PBEsol on HSE06 geometries gives the F_i-F_O complex in bixbyite In2O3 (space group Ia-3) (charge +1, spin 1/2, about C1 symmetry, nucleus: F with 3 In at 2.16 to 2.31 Å, 1 O at 2.39 Å and 1 F at 2.41 Å, part of the defect, 2.39 Å from the atom with the most spin) (remark: in a test radical the isotropic part was over 25% off the all-electron value) a ¹⁹F isotropic hfc constant of 1.06 MHz and a ¹⁹F dipolar hyperfine coupling T (A∥ = A_iso + 2T) of 65.8 MHz. B2GP-PLYP-D3(BJ)//ωB97X-D3(BJ) predicts that the gas-phase dissociative electron attachment e⁻ + GaMe2(NHMe) → GaMe(NHMe)⁻ + CH3 (remark: not checked against measurements) has a thermodynamic energy threshold E_thr at 0 K of 2.07 eV. RPBE//rev-vdW-DF2 gives CH3C_ad → CH2C_ad + H_ad on TiSi2(021) (C49 phase, Si termination, axes b > c > a) a forward activation barrier from the adsorbed reactant of 1.28 eV. scalar-relativistic r2SCAN predicts that an isolated pair of neutral Cr and Au atoms (lowest electronic state found, spin-unrestricted) has an expectation value of the total spin-squared operator S² at r = 0.3 Å of 0.76, an expectation value of the total spin-squared operator S² at r = 0.35 Å of 0.75, an expectation value of the total spin-squared operator S² at r = 0.4 Å of 3.76, an expectation value of the total spin-squared operator S² at r = 0.45 Å of 3.76, an expectation value of the total spin-squared operator S² at r = 0.5 Å of 3.76 and an expectation value of the total spin-squared operator S² at r = 0.6 Å of 3.77. r2SCAN ΔSCF on r2SCAN+rVV10 geometries predicts that a Sr atom (bonded to 10 C) of gaseous bis(pentamethylcyclopentadienyl)strontium (Sr(C5Me5)2) (isolated molecule) (remark: its lab check passed, but lacked some of these elements) has a core-level Sr 3d5/2 binding-energy shift (relative to Sr bonded to 10 C in gaseous SrCp2) of -0.93 eV, an initial-state part of the Sr 3d5/2 shift (relative to Sr bonded to 10 C in gaseous SrCp2) of -0.49 eV and a final-state (screening) part of the Sr 3d5/2 shift (relative to Sr bonded to 10 C in gaseous SrCp2) of -0.44 eV. r²SCAN gives wurtzite AlN with B on 8.33% of the cation sites ((0001) film at -2% biaxial strain, one quasi-random Al44B4N48 cell, uniform polarization reversal through the layered hexagonal structure) (remark: not checked against measurements) a polarization switching barrier of 521.1 meV per formula unit and an energy of the switched state relative to the initial state, with the dopant sites unchanged of 0.0 meV per formula unit. r2SCAN+rVV10 predicts that rutile-phase TiO2 containing 2 Nd in place of Ti and 1 vacant O site per 12 formula units (lowest arrangement found, stress-free, space group P1) (remark: not checked against measurements; the rutile cell is partly reconstructed; the rutile cell can't hold a distortion that may lower it) has an average length of the bonds to titanium of 1.916 angstrom, a shortest nearest-neighbour bond length at Ti sites of 1.736 angstrom, an effective coordination number (ECoN) of Ti of 5, a largest titanium shift from the ideal position of 1.12 angstrom, an average length of the bonds to neodymium of 2.405 angstrom and a shortest nearest-neighbour bond length at Nd sites of 2.233 angstrom. HSE06 gives ZrSi2-type HfGe2 (r2SCAN structure, axes c < a < b) a Sharvin conductance per unit area through the (111) plane of 0.375 ×10¹⁵ S/m². LDA gives AbA/CaC/AcA/CaC-stacked 4-layer WS2 (sites lettered from the bottom, anions in capitals) (remark: not checked against measurements) a lattice constant (fixed at the monolayer value) of 3.131 angstrom, an electrostatic potential jump from the vacuum below to the vacuum above of 79.2 mV and a 2D electric polarization along the upward surface normal of 0.701 pC/m. rev-vdW-DF2//r2SCAN+rVV10 gives the reaction Ti* + 4 Hhfac(g) → Ti vacancy holding 4 H + Ti(hfac)4(g) at a top Ti atom (originally bonded to 5 O) on bare anatase TiO2(101) (1.55 nm² cell) (remark: r2SCAN+rVV10 missed its lab check on which materials etch) an overall reaction energy, normalised to the number of atoms removed of -1.20 eV. r2SCAN+rVV10 gives the band of the C-C stretch of CH3 bonded to C (mixed with the N-C stretch of CH3 bonded to N; 2 modes per cell) at the reacting site after the step O-H* + Hf(NEtMe)4 → O-Hf(NEtMe)3* + HNEtMe on OH-terminated α-cristobalite SiO2(101) with 4.9 single Si-OH groups per nm² (1.6 nm² cell) (remark: the product may have lower forms) an average interatomic distance in the bonds that stretch of 1.521 angstrom, a longitudinal Cartesian force constant between the bonded atoms of 18.5 eV/Å² and a proportion of the band due to the named motion of 27 %. HSE06 on r2SCAN geometries gives an H atom (neighbours Ga at 1.68 Å (which has 4 O), In at 2.00 Å (5 O); nearest O at 2.52 and 2.54 Å; H at 2.20 Å) at an O vacancy holding two H (charge +1; as two H on metals; the missing O was bonded to 1 In and 3 Ga; nearest metals Ga at 2.1 Å, Ga at 2.3 Å, In at 2.3 Å, Ga at 2.9 Å and In at 3.6 Å) in a-In-Ga-O (cation ratio In:Ga = 1:5) (remark: a learned potential made the glass; the structure isn't a minimum in HSE06; this form is never the stable one in HSE06) an integrated s spin density within the atom's PAW sphere of 0.018 electrons. optB88-vdW//rev-vdW-DF2 predicts that the reaction Si2H6* → SiH3SiH2* + H* on Si-terminated tetragonal MoSi2(112) precovered with 4.0 N(CH3)2 per nm² (1.24 nm² cell) (remark: not checked against measurements) has a reaction energy with each species adsorbed separately of -0.42 eV. r2SCAN ΔSCF on HSE06 geometries predicts that an O atom (bonded to 2 Si at 1.60 to 1.62 Å with an angle of 143°; 3.8 Å from the defect's centre; 0.1 Å into the Si from the interface) at N on Si's site with added H (charge 0; 3.5 Å into the Si from the interface) in a stack of SiO2/Si(001) (remark: atoms' shifts narrowly missed their lab check; one small model of the interface) has an O 1s core-level shift (CLS) referenced to the same atom in the defect-free cell of -0.04 eV. r2SCAN+rVV10//rev-vdW-DF2 gives Al–N(CH3)2 bond cleavage in Al(N(CH3)2)* to give Al* + N(CH3)2* on the Al-terminated (110) surface of Al3Ti (remark: the same calculation in rev-vdW-DF2 missed its lab check) a forward activation barrier from the adsorbed reactant of 0.79 eV. rev-vdW-DF2 gives the reaction Ru(EtCp)2* + O* → Ru(cyclo[C(CHCH3)CHCHCHCH])(EtCp)* + OH* on Ru(0001) (remark: this method puts whole depositions too far uphill) a reaction energy with each species adsorbed separately of -1.30 eV. r2SCAN + Boltzmann transport with a constant mean free path predicts that CaAuIn (space group Pnma) (r2SCAN structure, axes b < a < c) (remark: not checked against measurements) has a Δρ_⊥/ρ_0 (orbital, averaged over three axes, Bλ = 100 T·nm) of 2.4 %, a Δρ_⊥/ρ_0 (orbital, averaged over three axes, Bλ = 1000 T·nm) of 52 %, an orbital contribution to the longitudinal magnetoresistance at Bλ = 100 T nm, averaged over x, y and z of 1.1 % and an orbital contribution to the longitudinal magnetoresistance at Bλ = 1000 T nm, averaged over x, y and z of 19 %. HSE06 gives Co_i in monoclinic HfO2 (net spin 2 μB at charge +1 and 1 μB at charge 0, in a metastable form at charge 0) (remark: such values missed their lab check) a Franck–Condon energy E_FC in final charge state +1, from the ground-state geometry of initial charge state 0 of 1.03 eV, a Huang–Rhys factor S for relaxation in charge state +1 from the geometry of charge state 0 of 42, an effective vibrational quantum ħΩ at charge +1 along the generalized coordinate Q between charge states +1 and 0 of 19 meV, a Franck–Condon energy E_FC in final charge state 0, from the ground-state geometry of initial charge state +1 of 1.00 eV, a Huang–Rhys factor S for relaxation in charge state 0 from the geometry of charge state +1 of 37 and an effective vibrational quantum ħΩ at charge 0 along the generalized coordinate Q between charge states +1 and 0 of 21 meV. PBE0-D3(BJ)/SMD//B3LYP-D4 gives the aqueous cleavage of the Si-Si bond of Si(OH)3-SiH3 (a cluster model of silicon) by H2F3⁻ (3 further explicit waters, etchant at 1 mol/L, associative path) (remark: this method missed its lab check; the change with temperature is unreliable) a log10(k_Eyring/s⁻¹) per bond at 80 °C with 1 mol/L etchant of 3.3. optB88-vdW//PBE0-D3(BJ) gives the gas-phase reaction CH2C(OH)CHCO → CH2C(O)CHCO + H (remark: not checked against measurements) an enthalpy of reaction at 298 K of 325.7 kJ mol⁻¹. RPBE on r2SCAN+rVV10 geometries gives a shorted capacitor of monoclinic (P21/c) ZrO2 (001) between Si-ended CoSi2(001) electrodes (8 cation planes thick, clamped to the polar phase's lattice, twofold axis a along the polar phase's long axis, fluorite-type CoSi2 strained to fit the film, abrupt single-domain model) (remark: the same calculation in HSE06 missed its lab check) an average electron Schottky barrier of the top and bottom interfaces of 0.59 eV and a hole injection barrier averaged over the top and bottom electrodes of 3.23 eV. HSE06 predicts that LuAgSi (space group P-62m) (r2SCAN structure) has a ρ₀λ product along a (constant mean free path approximation) of 134 ×10⁻¹⁶ Ω m², a resistivity–mean free path product for transport along c, constant-λ approximation of 57.1 ×10⁻¹⁶ Ω m² and a resistivity scaling figure of merit ρλ (constant-λ approximation, from orientation-averaged σ) of 92.6 ×10⁻¹⁶ Ω m². LAK + Boltzmann transport with a constant mean free path predicts that Sc3As2 (space group Pnma) (r2SCAN structure, axes b < a < c) (remark: the same calculation in r2SCAN missed its lab check; the mean Hall coefficient's sign depends on the scattering that is assumed; so anisotropic that a polycrystal's value can lie far from the mean) has an ordinary Hall effect (OHE) coefficient in a weak a-axis magnetic field at 295 K (negative for electrons) of -3.06 ×10⁻¹⁰ m³/C, an ordinary low-field Hall coefficient R_H for B ∥ b at 295 K (negative for electrons) of 5.94 ×10⁻¹⁰ m³/C, an initial slope dρ_H/dB of the ordinary Hall resistivity at 295 K for B ∥ c (negative if electron-like) of -4.62 ×10⁻¹⁰ m³/C and a direction-averaged ordinary low-field Hall coefficient R_H at 295 K (negative for electrons) of -0.578 ×10⁻¹⁰ m³/C. scalar-relativistic CCSD(T) predicts that an isolated pair of neutral In and Au atoms (lowest electronic state found, relative to the separate atoms) (remark: not checked against measurements) has an energy relative to the separated atoms at R = 0.9 Å of 501.1 eV, an energy relative to the separated atoms at R = 1 Å of 319.6 eV, an energy relative to the separated atoms at R = 1.1 Å of 206.7 eV, an energy relative to the separated atoms at R = 1.2 Å of 135.1 eV, an energy relative to the separated atoms at R = 1.3 Å of 88.62 eV and an energy relative to the separated atoms at R = 1.4 Å of 57.18 eV. LC-ωPBE-D3(BJ)/SMD//B3LYP-D4 gives aqueous Si-N acid hydrolysis of Si(NH2)(OH)2-NH2 (SiN cluster model) with H3O⁺ (3 further explicit waters, etchant at 1 mol/L, associative path) (remark: this method missed its lab check; the change with temperature is unreliable; ωB97M-V's Si-N barriers are far below those from measured etch rates) a log10(k_Eyring/s⁻¹) per bond at 80 °C with 1 mol/L etchant of 7.7 and a log10(k_Eyring/s⁻¹) per bond at 160 °C with 1 mol/L etchant of 8.8. optB88-vdW//rev-vdW-DF2 predicts that atomic N adsorbed on Rh(111) precovered with 7.9 NH per nm² (1.01 nm² cell) (remark: the same calculation in rev-vdW-DF2 missed its lab check on clean surfaces) has a formation energy relative to NH3(g) and H2(g) of 1.58 eV and a ΔE_ads relative to the clean surface (positive = weaker adsorption) of 1.21 eV. RPBE on rescaled r2SCAN geometries gives the substitutional-interstitial Ti-H pair (Ti on the Cu site) in Cu (space group Fm-3m) (108-site supercell) (remark: not checked against measurements) a maximum binding energy among the configurations examined (attraction positive) of 0.137 eV. HSE06 gives the Cu_i-Zn_Si complex in diamond cubic Si (space group Fd-3m) (charge +1, spin 1, about C3v symmetry, nucleus: Cu with 1 Zn at 2.34 Å and 6 Si at 2.55 to 2.58 Å, part of the defect, 2.58 Å from the atom with the most spin) (remark: transition-metal guests' couplings missed their lab check; the ground state is unsure; probably depends on the cell's size; much of the isotropic part may be the PAW potential's error; the orbital term is left out, and may be large) a Fermi contact contribution to the ⁶³Cu hyperfine coupling of -82.9 MHz. ωB97M-V//ωB97X-D3(BJ) predicts that gaseous CuBr2 (name: copper dibromide) (remark: not checked against measurements; the double hybrid and the other functionals disagree) has an electron affinity (vertical) of 4.16 eV, an EA_ad of 4.20 eV and a vertical detachment energy of the anion of 4.34 eV. transition-state theory on HSE06-D3(BJ)//r2SCAN+rVV10 predicts that the reaction O-H* + RuO4 → O-RuO3(OH)* on hydroxylated wurtzite ZnO(0001) (5.6 bridging OH/nm²) (1.08 nm² cell, gas at 10 Pa) (remark: r2SCAN+rVV10 missed its lab check on sticking probabilities; a higher saddle may lie on the way; includes a rearrangement of the surface; its electronic state is in doubt; other bonds change too; the path was followed in a higher electronic state; the polar slab has an unscreened field; the product can fall back, so it assumes a further step that takes 1 s) has a log₁₀ of the net reaction rate per surface site (s⁻¹) at 150 °C, side reactions ignored of -3.0, a log₁₀ of the net reaction rate per surface site (s⁻¹) at 250 °C, side reactions ignored of -4.8, a log₁₀ of the net reaction rate per surface site (s⁻¹) at 350 °C, side reactions ignored of -6.0 and a log₁₀ of the net reaction rate per surface site (s⁻¹) at 450 °C, side reactions ignored of -6.9. LAK on r2SCAN geometries predicts that non-crystalline In–Ga–Zn oxide with [In]:[Ga]:[Zn] = 3:1:1 (defect-free) (remark: such values missed their lab check; a learned potential made the glass) has a mean size of the quadrupole coupling C_Q of ⁶⁷Zn (highest of 4 quenched samples) of 25.7 MHz, a scatter (1σ) of the mean size of the quadrupole coupling C_Q of ⁶⁷Zn (over 4 quenched samples) of 2.7 MHz, a mean size of the quadrupole coupling C_Q of ⁷¹Ga (mean over 4 quenched samples) of 17.4 MHz, a mean size of the quadrupole coupling C_Q of ⁷¹Ga (lowest of 4 quenched samples) of 15.8 MHz, a mean size of the quadrupole coupling C_Q of ⁷¹Ga (highest of 4 quenched samples) of 20.0 MHz and a scatter (1σ) of the mean size of the quadrupole coupling C_Q of ⁷¹Ga (over 4 quenched samples) of 1.8 MHz. DD-PBE0 on r2SCAN geometries gives an extra Cu atom in hydrogenated amorphous silicon carbide (SiC:H) with 42% H (charge +1, Fermi level at mid-gap, mean over cells' lowest sites) (remark: not checked against measurements; the glass is a bond-switching model) a formation energy with μ_Cu set to the energy of an isolated Cu atom of -0.89 eV.